First-principles data

amorphous InGaZnO4, Zn atom (bonded to 4 O; 3.97 Å from the defect) at an O vacancy holding two H (charge +2; as one H on metal and a hydroxyl; the missing O was bonded to 1 In, 1 Ga and 1 Zn; nearest metals Zn at 1.9 Å, Ga at 2.0 Å, In at 2.5 Å, Ga at 2.7 Å and Ga at 3.1 Å) / LAK on r2SCAN geometries (remark: such values missed their lab check; a learned potential made the glass) / electric quadrupole interaction constant C_Q(⁶⁷Zn) 30.4 MHz